NbPtSi2 (space group P4/nmm, tetragonal), lattice fixed to that of NbNiSi2 by r2SCAN -> lowest optical phonon frequency at Γ (imaginary shown as negative) 47.24 1/cm
MgCd3SeTe2S (space group Pm) by PET-OMat-S (machine-learned potential) -> lowest optical phonon frequency at Γ (imaginary shown as negative) 26.87 1/cm